## atomic O adsorbed on Mo(110) precovered with 1.7 acac per nm², 1.75 nm² cell, acac: acetylacetonate
rev-vdW-DF2 results
remark: the search may have missed a lower arrangement of the layer
nearest-neighbour O_ads–Mo_surf distance: 2.05 Å